Calculated properties

crystal & space group & case & theory & calculated Kane parameter E$_{p}$ for the transition across the lowest direct bandgap [eV] \\
\hline
CsICl2 & R-3m & - & r2SCAN+rVV10 & 0.02 \\
HgIn$_{2}$Se$_{2}$ & P$\bar{6}$m2 & - & r2SCAN+rVV10 & 3.61 \\
arsenic dioxide & C2/c & - & r2SCAN meta-GGA & 0.12 \\
KNbS3 & Cmc21 & gap: HSE06, wavelength: 589, thickness: 500 & r2SCAN meta-GGA & 0.04 \\
Hg$_{4}$SbCl$_{5}$ & P1 & - & r2SCAN+rVV10 & 3.90 \\
W3Se2S4 & P-62m & - & r2SCAN+rVV10 & 0.01 \\
Ge$_{2}$TeSe & R3m & - & r2SCAN meta-GGA & 2.27 \\
Rb2PtCl4 & P4/mmm & - & r2SCAN+rVV10 & 0.00 \\
PdAu$_{2}$Cl$_{4}$ & I4/m & - & r2SCAN+rVV10 & 0.15 \\
KSb3Te2 & P-3m1 & gap: HSE06, wavelength: 589, thickness: 30 & r2SCAN meta-GGA & 2.60 \\
Sn$_{2}$ClF$_{3}$ & P2$_{1}$3 & - & r2SCAN meta-GGA & 2.26 \\
NaB$_{2}$AsO$_{6}$ & R$\bar{3}$ & gap: HSE06, wavelength: 589, thickness: 500 & r2SCAN meta-GGA & 0.36 \\